Calculated properties

When a neutral P-on-As antisite defect in CaMg2PAs (No. 156) (simulation box of 45 atoms) is calculated with MVS, the calculated largest spacing between adjacent energy levels near the Fermi level is 1.995 eV and the calculated electronic gap between occupied and empty levels is 1.995 eV.

We ran r2SCAN meta-GGA on the (11-20) surface of MgCdSTe (R3m) (8.6 Å film) and found that its γ_surf is 0.31 J/m².